Crystal; Symmetry; System; Method; Remark; Result; lab value
PbZrO₃; Pm3̄m, no. 221; at 5 GPa; BLYP; -; "Poisson's ratio (Voigt–Reuss–Hill average) 0.294; longitudinal wave speed cL in a polycrystal 5.918 km/s; isotropic aggregate VS 3.198 km/s; elastic Debye temperature θD 434.4 K"; -
Ga₅AlSb₆; C222, no. 21; -4.5% biaxial strain in the (001) plane; DFT (PBE); -; "energy difference ΔE with respect to the unstrained lattice 32.98 meV atom⁻¹; average in-plane stress (tensile positive) -4.091 GPa"; -
Y₂Pd₂Pb; P4/mbm, no. 127; on the lattice of Lu2Pd2Pb; DFT (PBEsol); -; electronic density of states near the Fermi level (within about 0.2 eV) 0.561 states/eV per atom; -
Ru2ClBr5; Amm2; -1.5% uniaxial strain along [100], other dimensions held; PBE+D3(BJ); -; theoretical band gap 0.00 eV; -
PbSnCl₄; -; 2D slab, +2% uniaxial strain along a shortest lattice vector; DFT (PBE); -; transverse in-plane strain ε_trans -0.540 %; -
SnTiC₂; R3̄m, no. 166; -3.6% biaxial strain in the (0001) plane; SCAN; -; "electronic density of states near the Fermi level (within about 0.2 eV) 0.194 states/eV per atom; mean Fermi speed 5.346 10⁵ m/s"; -
CuSO₄; F4̄3m, no. 216; at 1.5 GPa; DFT (r2SCAN); -; "cell parameter a 7.741 Å; ρ_calc 2.285 g/cm³; mean nearest-neighbor separation 1.531 Å; ⟨dNN⟩ (Cu site, 4-fold coordination) 1.893 Å"; CuSO4 (chalcocyanite, Pnma) at ambient pressure: density = 3.89 g/cm³ (calculated from the cell, X-ray cell)
SrPbTi₂O₆; Amm2, no. 38; -3% biaxial strain in the (001) plane; DFT (PBEsol); -; "energy difference ΔE with respect to the unstrained lattice 9.862 meV atom⁻¹; average in-plane stress (tensile positive) -2.431 GPa"; -
CdPbSSe; Pmm2; -; DFT (LDA); doubtful: it includes the strain energy of another functional's geometry; formation energy -0.38 eV/atom; -
MnNi4; R-3m; -; DFT (PBEsol); -; "electronic density of states near the Fermi level (within about 0.2 eV) 1.697 states/eV per atom; electron spin polarization in an energy window around EF -37.13 %; largest on-site spin moment 0.486 μ_B"; Ni0.8Mn0.2 (alloy): ordered moment = 0.98 μB (for Mn, 96 K, in 20 kOe field, neutron diffuse scattering)
AlB₇N₈; Fmm2, no. 42; -; PBE+D3(BJ); -; formation energy -1.07 eV/atom; -
MoW₃Se₆Te₂; -; 2D slab, +1% uniaxial strain in its plane, at right angles to a shortest lattice vector; HSE06@PBE; doubtful; ionization energy 4.92 eV; -
fcc Co; -; -; DFT (PBE); -; magnetic moment 1.71 μ_B/atom; saturation moment per atom = 1.7 μB (fcc, approximate value)
HfZrCN; P3m1; -; PET-OMat-S (machine-learned potential); -; lowest q = 0 optical phonon frequency ν_opt (minus sign if imaginary) 159.6 cm-1; -
Rb₂Sn₂O₃; R3̄m, no. 166; +1% biaxial strain in the (0001) plane; SevenNet-0 (machine-learned potential); -; "energy difference ΔE with respect to the unstrained lattice 1.153 meV atom⁻¹; average in-plane stress (tensile positive) 0.736 GPa"; -
Cs₂PbCdBr₆; Pmm2, no. 25; -; PET-OMAD-S (machine-learned potential); -; cell volume per atom 36.8 Å^3/atom; -